Calculations on free holes in SrAl$_{2}$Sb$_{2}$ in R$\bar{3}$m with r2SCAN with spin–orbit coupling (remark: The undoped crystal's own electrons and holes change the coefficient by 10 μV/K or more up to 10¹⁸ per cm³ at 300 K, up to 10¹⁹ at 600 K and up to 10¹⁹ at 900 K, and the second set's often at heavier doping and lower temperature too. Those values, of which some even have their sign reversed, hang on the gap, and on giving electrons and holes the same relaxation time. r2SCAN usually makes a gap too narrow. HSE06 gives these bands a gap of 0.29 eV) yield a thermoelectric power (TEP) at 600 K with doping of 1e+18 per cubic centimetre of -25 μV K⁻¹.
Calculations on N on O's site in In3PO4 in P63 (site 2b at 1/3 2/3 0.19, in the growth that favours it most) with r2SCAN with HSE06 band edges yield a defect formation energy E^f for a mid-gap Fermi level of 0.75 eV.
Calculations on CoSn$_{2}$ in Cmce with r²SCAN yield an elastic constant C$_{13}$ of 27.3 GPa and an elastic constant C$_{23}$ of 15.2 GPa.
Calculations on Sr$_{3}$CuN$_{2}$ in C2/c with r²SCAN yield an energy above the ground-state hull of 98 meV per atom, a cohesive energy (E$_{coh}$) of 3.66 eV per atom and a mass per unit volume of 4.48 g cm⁻³.
Calculations on cubic BP (100) covered by tetragonal BaZrN$_{2}$ (001) with r2SCAN+rVV10 with HSE06 band edges yield a VBO (film − the substrate) of 0.01 eV and a CBO (film − the substrate) of 0.04 eV.
With HSE06 with spin–orbit coupling, we obtain for electrons in 57R-SiC in R3m a thermoelectric power (TEP) at 300 K with doping of 1e+18 per cubic centimetre of -448 μV K⁻¹, a thermoelectric power (TEP) at 300 K with doping of 1e+19 per cubic centimetre of -250 μV K⁻¹, a thermoelectric power (TEP) at 300 K with doping of 1e+20 per cubic centimetre of -75 μV K⁻¹ and a thermoelectric power (TEP) at 300 K with doping of 1e+21 per cubic centimetre of -40 μV K⁻¹.
Calculations on UFe5Si3 in P4/mmm, tetragonal with r²SCAN yield a U magnetic moment of -2.28 μ_B.
With HSE06, we obtain for Rb2LiHg3F12 in R-3 a calculated bandgap energy of 2.21 eV.
With r2SCAN with spin–orbit coupling, we obtain for Fe$_{2}$PdPt$_{4}$Cu in P4mm a magnetocrystalline anisotropy constant of 5.42 MJ/m³, a MCA energy of 1.9 meV per magnetic atom, an anisotropy field of 17 T, a magnetic hardness parameter κ of 3.24 and a BH_max limit of 129 kJ/m³.
Calculations on the random-alloy phase of CdGe$_{0.5}$Si$_{0.5}$P$_{2}$ in I$\bar{4}$2d with HSE06 yield a calculated bowing parameter b of the energy gap of 0.08 eV.
With r2SCAN with spin–orbit coupling, we obtain for NbV$_{2}$Se$_{6}$ in C2/m a local orbital moment on Nb with [0.33 0 1] as the spin quantisation axis of -0.007 μ_B and a local orbital moment on V with [0.33 0 1] as the spin quantisation axis of -0.024 μ_B.
With r2SCAN with HSE06 band edges, we obtain for vanadium replacing Ga in Ga$_{3}$O$_{3}$(PO$_{4}$) in R3m (optimal growth conditions for forming the defect) a defect formation energy E^f for a mid-gap Fermi level of -0.18 eV.
Calculations on La$_{2}$CoPt in Amm2 with r2SCAN with spin–orbit coupling yield a magnetocrystalline anisotropy constant of 0.30 MJ/m³ and a MCA energy of 0.18 meV per magnetic atom.
With r²SCAN, we obtain for CaMg$_{2}$Au$_{4}$ in I4/mmm an EFG tensor eigenvalue V$_{zz}$ for Au of 14.5 ×10²¹ V/m², an Au-site field-gradient asymmetry parameter of 0.37, a magnitude of C$_{Q}$(Au) of 191 MHz and a highest ν$_{NQR}$(Au) of 97.9 MHz.
With r²SCAN, we obtain for Ti5VNi4 in Pmma a Fermi-level density of states of 0.89 per eV per atom.
Calculations on CoPt$_{5}$ in C2/m with r2SCAN with spin–orbit coupling yield a magnetocrystalline anisotropy constant of 1.13 MJ/m³, a MCA energy of 0.63 meV per magnetic atom, an anisotropy field of 5.6 T, a magnetic hardness parameter κ of 2.36 and a BH_max limit of 51 kJ/m³.